First-principles data

Compound & Symmetry & System & Functional & Result \\
\hline
FeCl2F6 & R-3, No. 148 & - & OFR2 & net magnetic moment μ 0.2 μB/atom \\
MgCN2 & R-3m, No. 166 & -2% uniaxial strain along [0001] & HSE06 hybrid DFT & electron band mass 0.87 m_0 \\